First-principles data

[PBEsol with a finer k-mesh on r²SCAN+rVV10 geometries] a shorted capacitor of polar (Pca21) Hf0.5Zr0.5O2 (001) between Ti-ended TiN(111) electrodes, 8 cation planes thick, ordered alloy, rock-salt TiN strained to fit the film, abrupt single-domain model, polarization counted from cubic fluorite, with Al in place of the metal of the electrode's first plane at its top interface, polarized away from the top interface (remark: the same calculation in HSE06 missed its lab check; the film became distorted at an interface): n-type Schottky barrier with polarisation pointing away from the interface = 0.66 eV, n-type SBH (polarization into the interface) = 0.31 eV, p-type Schottky barrier with polarisation pointing away from the interface = 3.35 eV, hole SBH at the interface on the head side of the polarization vector = 3.70 eV